Calculated properties

TlNdSe2 (R-3m) was studied in HSE06+D3 (remark: 4f levels left out), where its calculated lowest direct bandgap equals 2.39 eV and its calculated band gap with SOC equals 1.42 eV.